| formula | space group | system | method | binding energy EB (E_VBM = 0) [eV] |
|---|---|---|---|---|
| orthorhombic LiBF₄·H₂O | Pnna | O 1s level | DFT-HSE06 | 528.62 |